DFT results

We ran r²SCAN ΔSCF on an O atom (neighbours Ga at 1.89 Å (which has 4 O), In at 2.15 Å (6 O), In at 2.30 Å (5 O), In at 2.37 Å (4 O); 2.45 Å from the defect) at interstitial H (charge -1; as H on metal; nearest metals In at 1.9 Å, In at 1.9 Å, Zn at 2.9 Å, Ga at 3.1 Å and Zn at 3.7 Å) in a-InGaZnO<sub>4</sub> (cooling rate 270 K/ps) (remark: not checked against measurements; a learned potential made the glass; usually not the lowest form at this charge; without the cell's charged background, about 0.2 eV higher per unit of positive charge) and found that its O 1s binding energy relative to the average for oxygen in the defect-free film is -0.32 eV.

We ran r²SCAN ΔSCF on r²SCAN+rVV10 geometries on an O atom (in C11H20O2; bonded to C, and to Si of the surface; accepting an H bond from O) of reacted 2,2,6,6-tetramethyl-3,5-heptanedione (enol) (turned into C12H23O2 (with CH3 from the slab, on Si)) on amorphous SiO2 with 4.1 Si-CH3 per nm² (coverage 0.34 per nm²) (remark: not checked against measurements; one small patch, and a learned potential made the glass; other products may be lower) and found that its core-level O 1s binding-energy shift (relative to O bonded to C in gaseous Hthd) is 0.15 eV, its initial-state part of the O 1s shift (relative to O bonded to C in gaseous Hthd) is 0.52 eV and its final-state (screening) part of the O 1s shift (relative to O bonded to C in gaseous Hthd) is -0.37 eV.

We ran HSE06 ΔSCF on r²SCAN+rVV10 geometries on an O atom (bonded to C and Ti, and to Al of the surface; one of 3 alike) of intact adsorbed Ti(OiPr)4 on bare, unpassivated (0001) surface of the α polymorph of Al<sub>2</sub>O<sub>3</sub> (surface coverage 0.73 nm⁻²) (remark: not checked against measurements) and found that its core-level O 1s binding-energy shift (relative to O bonded to C and Ti in gaseous Ti(OiPr)4) is 0.57 eV.

We ran r²SCAN ΔSCF on an O atom (neighbours Ga at 2.02 Å (which has 4 O), Zn at 2.03 Å (4 O), In at 2.14 Å (5 O), In at 2.15 Å (5 O); 2.39 Å from the defect) at an O vacancy (charge 0; the missing O was bonded to 1 In, 1 Ga and 2 Zn; nearest metals Ga at 1.7 Å, In at 1.8 Å, Zn at 1.9 Å, Zn at 2.8 Å and Zn at 2.9 Å) in amorphous InGaZnO_x (In/Ga/Zn molar ratio 5/1/6) (remark: not checked against measurements; a learned potential made the glass) and found that its O 1s binding energy relative to the average for oxygen in the defect-free film is 0.46 eV.